Simulation summary

FrMgF₃ [Pm3̄m]
functional: r2SCAN, of the electrons alone, at long wavelengths
index of refraction (n): 1.580
refractive index anisotropy (Δn): 0.000

HoCu₃Cl₆ [R3]
functional: r2SCAN, of the electrons alone, at long wavelengths
index of refraction (n): 1.879
refractive index anisotropy (Δn): 0.119

CsBi₃O₅ [R3m]
functional: r2SCAN, of the electrons alone, at long wavelengths
index of refraction (n): 1.760
refractive index anisotropy (Δn): 0.396

CaCd(SeCN)4 [P-1]
functional: r2SCAN, of the electrons alone, at long wavelengths
index of refraction (n): 1.864
refractive index anisotropy (Δn): 0.401

ZrV2O7 [Pa-3]
functional: HSE06, of the electrons alone, at long wavelengths
index of refraction (n): 1.877
refractive index anisotropy (Δn): 0.000

NaLaO2 [I41/amd]
functional: r2SCAN, of the electrons alone, at long wavelengths
index of refraction (n): 1.907
refractive index anisotropy (Δn): 0.028

Na3TeF [P63/mmc]
functional: r2SCAN, of the electrons alone, at long wavelengths
index of refraction (n): 1.953
refractive index anisotropy (Δn): 0.127

Li₇TaO₆ [R3]
functional: r2SCAN, of the electrons alone, at long wavelengths
index of refraction (n): 1.799
refractive index anisotropy (Δn): 0.039

MgSc2O4 [Imma]
functional: r2SCAN, of the electrons alone, at long wavelengths
index of refraction (n): 1.950
refractive index anisotropy (Δn): 0.032

CaUO₄ [R3̄m]
functional: r2SCAN, of the electrons alone, at long wavelengths
index of refraction (n): 2.373
refractive index anisotropy (Δn): 0.307

K2NiF4-type Ca₂GeO₄ [I4/mmm]
functional: r2SCAN, of the electrons alone, at long wavelengths
index of refraction (n): 1.917
refractive index anisotropy (Δn): 0.019

AgC₄N₃ [Ima2]
functional: r2SCAN, of the electrons alone, at long wavelengths
index of refraction (n): 1.797
refractive index anisotropy (Δn): 0.321